DFT results

The initial uptake of bis(2,4-dimethylpentadienyl)ruthenium after the inhibitor aniline (100 Pa; a full layer wherever it stays) on clean ruthenium (0001) versus OH-terminated amorphous SiO<sub>2</sub> (4.1 OH/nm²) (gas-phase precursor at a pressure of 10 Pa) was studied in transition-state theory on rev-vdW-DF2//r²SCAN+rVV10 (no better than guessing on published processes) (remark: this method missed its lab check on sticking probabilities; first steps on ideal surfaces, not a film's selectivity; one patch of a glass that a learned potential made; the slab has a lower form; this approach missed its lab check on selectivity; uptake on Ru(0001) may be too high; uptake on SiO2 is rough), where its log10 of the uptake rate on Ru(0001) over that on SiO2 (150 °C) equals 2.4, its log10 of the uptake rate on Ru(0001) over that on SiO2 (250 °C) equals 1.3 and its log10 of the uptake rate on Ru(0001) over that on SiO2 (350 °C) equals 0.9.